Compound, Space group, Case, Theory, Remark, Result, experimental value
Li₂MoSe₄, Fd-3m, -, TASK, -, mh* (harmonic average over directions) 0.477 m0, -
anatase titanium dioxide, -, +1.12% [001]/[100] shear strain, DFT-r2SCAN, -, mh* (harmonic average over directions) 1.472 m0; strain energy 0.233 meV atom⁻¹; shear stress 0.583 GPa, "unstrained TiO2 (anatase, I41/amd): hole mass 0.8 m_e"
Mg2YSbO6, R3, -, DFT-HSE06, doubtful, mh* (harmonic average over directions) 3.350 m0, -
ordered AgZnAl₀.₅Ga₀.₅Se₃, P1, -, DFT-r2SCAN, -, mh* (harmonic average over directions) 0.895 m0, -
ScHI2, R3m, -, M11-L, -, mh* (harmonic average over directions) 1.273 m0, -
layered lithium chromium oxide, R-3m, -1.6% [0001] uniaxial strain, DFT-PBEsol, not the ground state; doubtful, mh* (harmonic average over directions) 3.500 m0, -
C₃H₆N₈, P-1, -, rVV10, doubtful, mh* (harmonic average over directions) 2.623 m0, -
LiNbRhTl, F-43m, -, rSCAN, -, mh* (harmonic average over directions) 0.327 m0, -
Cd₂TiO₄, P4₃22, same cell size and shape as Zn₂TiO₄, DFT-PBEsol, -, mh* (harmonic average over directions) 1.145 m0, -
CsScH₂P₂O₈, P2₁/c, +3% [100] uniaxial strain, DFT-PBEsol, doubtful, mh* (harmonic average over directions) 3.172 m0, -
rubidium calcium hydride (RbCaH₃), Pm-3m, +2.4% (001) biaxial strain, DFT (LDA), doubtful, mh* (harmonic average over directions) 1.562 m0, -
C₅H₃Cl₂HgI₂N, C2/c, -, DFT (LDA), -, mh* (harmonic average over directions) 1.323 m0, -
Mg3STe2, Imm2, -, DFT (LDA), -, mh* (harmonic average over directions) 0.687 m0, -
Cs₂HfF₄Br₂, C2/m, -, TM, doubtful: it relaxed to a cell whose proportions differ from the given one's by over 8%, mh* (harmonic average over directions) 1.765 m0, -
BaBiSe₂F, P4/nmm, +0.5% [110] uniaxial strain, DFT-PBEsol, doubtful: two programs disagree under PBEsol, mh* (harmonic average over directions) 0.320 m0, -
C₂Cl₆Zn, P2₁/c, 2 GPa, r2SCAN+D3(BJ), doubtful, mh* (harmonic average over directions) 1.550 m0, -
AlAsSiS, P3m1, +1% (0001) biaxial strain, PBEsol+D3(BJ), -, mh* (harmonic average over directions) 0.326 m0; median optical excitation energy 4.363 eV; strain energy 1.798 meV atom⁻¹; average in-plane stress (tensile positive) 1.394 GPa, -
AlHf₂NbO₈, I-4m2, -, HLE17, -, mh* (harmonic average over directions) 2.511 m0; median optical excitation energy 8.198 eV, -
LiCd₂GaSe₄, I-42m, -, TASK, -, mh* (harmonic average over directions) 0.482 m0, -
BaRuO₄, I4₁/a, -, DFT-r2SCAN, not the ground state, mh* (harmonic average over directions) 3.362 m0; largest single-site spin moment (m_max) 1.108 Bohr magnetons, -
PbZn4Se5, I-4m2, -, MS2, -, mh* (harmonic average over directions) 0.299 m0, -
beryllium selenide (BeSe), P-3m1, -, LMBJ, -, mh* (harmonic average over directions) 0.552 m0, -
MoH₃F₃, R3m, 4 GPa, DFT (LDA), -, mh* (harmonic average over directions) 1.457 m0, -
C2As2F12N2Te4, P21/c, -, HSE06+D3(BJ), doubtful, mh* (harmonic average over directions) 4.352 m0, -
rhodochrosite (manganese carbonate), -, +1% [0001] uniaxial strain, DFT-PBEsol, doubtful, mh* (harmonic average over directions) 3.161 m0, -
ScMnBr₅, C2/c, -, DFT-PBEsol, -, mh* (harmonic average over directions) 1.044 m0, -
Ag3AlGa2S6, P31c, +2.4% uniaxial strain along [11-20], DFT-r2SCAN, -, mh* (harmonic average over directions) 0.734 m0; strain energy 1.684 meV atom⁻¹; tension-positive uniaxial stress 0.982 GPa, -
LN-type zinc metastannate, -, "(11-20)-plane biaxial strain: +1.5%, cell clamped out of plane", DFT-HSE06, doubtful, mh* (harmonic average over directions) 2.440 m0, -
LiLuRhSb, F-43m, on the lattice of LiScRhSb, DFT-PBEsol, -, mh* (harmonic average over directions) 0.305 m0; G_Hill 71.72 GPa; polycrystalline Young's modulus (Hill) 184.9 GPa; elastic modulus C11 209.4 GPa; elastic modulus C12 114.5 GPa, -
MgScNO, Pbcm, at 6 GPa, LAK, doubtful, mh* (harmonic average over directions) 0.526 m0, -
Sr₃PbS₄, P4/mmm, -, DFT-PBEsol, -, mh* (harmonic average over directions) 0.214 m0; G_Hill 32.59 GPa; polycrystalline Young's modulus (Hill) 81.65 GPa; elastic modulus C11 98.33 GPa; elastic modulus C12 48.75 GPa, -
Al5InP2As4, P3m1, "+2% uniaxial strain along [1-100], other dimensions held", TM, -, mh* (harmonic average over directions) 0.307 m0; tension-positive uniaxial stress 2.636 GPa, -